crystal & symmetry & system & method & remark & result \\
\hline
hexagonal Zr$_4$SnPN$_2$ & #187 & - & r²SCAN & - & volume per atom 16 A^3/atom \\
trigonal CsNa$_2$Bi & #164 & neutral Na vacancy (VNa) (6-fold site), relative to the pure elements, supercell of 32 atoms & AM05 & doubtful: it includes the strain energy of another functional's geometry & formation enthalpy 1.2 eV \\